Computed values

1. SnZnO3 in #155, neutral Zn self-interstitial, 40 atoms per supercell, pure elements as reference: r²SCAN (remark: doubtful) ΔEf 3.41 eV
2. AgAu4Pt in #36, neutral Ag-on-Au antisite defect (next to 3 Ag, 7 Au and 2 Pt), 36 atoms per supercell, pure elements as reference: r²SCAN ΔEf -0.10 eV
3. PdBi2 in #205, neutral Pd-on-Bi antisite defect, Bi-rich case, periodic cell with 24 atoms: MS2 (remark: doubtful: it includes the strain energy of another functional's geometry) ΔEf 2.02 eV
4. Al11FeLa in #2, neutral interstitial H, 26 atoms per supercell, pure elements as reference: HSE (remark: doubtful: it includes the strain energy of another functional's geometry) ΔEf 0.27 eV